tetragonal La2ZnSb4 in No. 115 by r2SCAN+rVV10 → mass density 6.93 g/cm3, energy relative to competing phases -44 meV per atom, cohesive energy (E_coh) 3.99 eV atom⁻¹, total DOS at the Fermi energy 0.37 per eV per atom
corundum-type Cr2O3 by r2SCAN+U → shear modulus of elasticity 120 GPa, tensile modulus 308 GPa [observed: shear modulus = 130 GPa (α-alumina structure, polycrystal, 300 K), Young's modulus = 283 GPa (bulk oxide)]
tetragonal BeZnSi2As4 in No. 82, temperature: 300, grain: 20 by Boltzmann equation in PBEsol → average lattice thermal conductivity at room temperature from the Boltzmann transport equation (PBEsol) 35.01 W/m-K, lattice thermal conductivity along the least conductive direction at room temperature (BTE, PBEsol) 31.91 W/m-K, ratio of κ_ph in the most conductive direction to that in the least conductive (300 K, Boltzmann equation, PBEsol) 1.15, average fractional linewidth Γ/ω at room temperature from the phonon BTE with PBEsol force constants 0.44 %, ratio of off-diagonal to total phonon thermal conductivity at room temperature in a PBEsol BTE calculation 0.16 %, κ_l,avg (300 K, grain size 20 nm, BTE/PBEsol) 4.26 W/m-K
tetragonal MnFeAl in No. 129 by r2SCAN+rVV10 → mass density 5.76 g/cm3, energy relative to competing phases 48 meV per atom, cohesive energy (E_coh) 4.23 eV atom⁻¹, total DOS at the Fermi energy 0.55 per eV per atom
orthorhombic BaTiO3 in No. 38 by DD-r2SCANH with spin-orbit coupling → difference between the lowest direct and fundamental band gaps (E_dir − E_g) in DD-r2SCANH 0.41 eV
tetragonal Sc4NiRh(1 1 0) surface in No. 97 by DFT (r2SCAN) → surface energy γ 1.40 J/m²
ScCrC2 in P63/mmc by DFT (r2SCAN) → mass density 4.83 g/cm3, energy relative to competing phases 3 meV per atom, cohesive energy (E_coh) 6.07 eV atom⁻¹, total DOS at the Fermi energy 0.37 per eV per atom
tetragonal In2SiTe in No. 122, temperature: 600, bands: hse06, carriers: electrons, doping: 19 by AMSET without the carriers' screening of phonons (r2SCAN's bands fitted to HSE06's, with spin-orbit coupling) → relative contribution of polar optical phonons to electron scattering in the pure crystal at 600 K 92 %, polar optical phonon scattering rate of electrons in the pure crystal at 600 K 21.3 per ps, Seebeck coefficient calculated with AMSET at 600 K and an electron concentration of 10¹⁹ cm⁻³ -127 uV/K
monoclinic Li4Ni3Ti3Sb2O16 in No. 5, temperature: 300, grain: 50 by r2SCAN+U (remark: without scattering by spins) → r2SCAN+U Boltzmann-transport lattice thermal conductivity κ_l along the highest-κ direction at room temperature 8.53 W/m-K, κ_l,avg (300 K, isotopically pure, BTE, r²SCAN+U) 6.95 W/m-K, κ_ph,a (300 K, r2SCAN+U BTE) 7.06 W/m-K, r2SCAN+U phonon thermal conductivity in the b direction at room temperature from the Boltzmann transport equation 8.53 W/m-K, c-axis lattice thermal conductivity at room temperature from the Boltzmann transport equation with r2SCAN+U 5.24 W/m-K
LaFe2Al10 in Cmcm by r2SCAN, from the Fermi surface → average plasma frequency 1.99 eV
Cu2CdSiTe3S in Cm by r2SCANh → computed band-gap energy 1.33 eV
tetragonal CsBa2Ta3O10 in No. 123 by r2SCANh → static dielectric constant 26.7
HfTa2N in P4/nmm, (001) surface by DFT (r2SCAN) → work function φ 3.00 eV
weberite-type Ba2U2O7 by DFT (r2SCAN) → K_0 112 GPa
hexagonal Sr3AlN3 in No. 176 by hybrid DFT (HSE06) → magnetization M 0.00 Bohr magnetons per atom
orthorhombic MgZn4O5(1 1 0) surface in No. 36 by DFT (r2SCAN) → surface energy γ 1.20 J/m²
orthorhombic V4W3Al in No. 47 by r2SCAN, from the optical spectrum → conduction-electron plasma energy 3.65 eV
Li4V7O12 in C2/m by r2SCAN+U → magnetization M 0.00 Bohr magnetons per atom
CuMnCl3 in C2/m by r2SCAN+U+rVV10 → shear modulus of elasticity 13 GPa, tensile modulus 35 GPa
tetragonal Hf2Ni in No. 140 by DFT (r2SCAN) → computed band-gap energy 0.00 eV [observed: band gap = 0 eV (C16, a metal, no gap)]
orthorhombic CuIn3P2S2 in No. 42, temperature: 600, bands: hse06, carriers: electrons, doping: 19 by AMSET without the carriers' screening of phonons (r2SCAN's bands fitted to HSE06's, with spin-orbit coupling) → Seebeck coefficient calculated with AMSET at 600 K and an electron concentration of 10¹⁹ cm⁻³ -146 uV/K, peak n-type thermoelectric power factor S²σ at 600 K from AMSET 6.9 μW/(cm K²), (S²σ)_max along the best-performing axis (n-type, T = 600 K, AMSET) 7.2 μW/(cm K²), best-to-worst-axis S²σ ratio at 600 K from AMSET, at the electron concentration that maximizes the best-axis S²σ 1.1, zT_max (n-type, 600 K, assumed κ_lat) 0.32
triclinic CaCoP2O7 in No. 2 by r2SCAN+U → magnetization M 0.00 Bohr magnetons per atom
Fe4CoAl in P4/mmm by DFT (r2SCAN) → median-to-maximum ratio of the plasma frequencies along the three principal axes 0.99, total solar absorptance of a smooth, flat surface 38 %, visible light transmittance of a film 10 nm thick 25 %, localised surface plasmon Q factor (−ε_1/ε_2) for 633 nm light 0.15, R at 633 nm 55 %, polarization contrast in reflectance at 633 nm 3 points
nordenskiöldine (CaSn(BO3)2) by hybrid DFT (HSE06) → lattice thermal conductivity along the most conductive direction at room temperature from the Boltzmann transport equation with HSE06 12.63 W/m-K